Computed values

gallium(III) arsenide (GaAs), antisite Ga on the As sublattice adjacent to a B substitutional on Ga, charge +1, spin 1/2, about Cs symmetry, nucleus: As with 4 Ga at 2.44 to 2.47 Å, 4.04 Å from the atom with the most spin, mean of 2 alike | r2SCAN on HSE06 geometries (remark: probably depends on the cell's size; the isotropic part lacks core polarization; in a test radical the isotropic part was over 25% off the all-electron value) | Fermi contact hyperfine constant of ⁷⁵As: 48.3 MHz | axial hyperfine interaction parameter b for ⁷⁵As (where A∥ = a + 2b): 26.4 MHz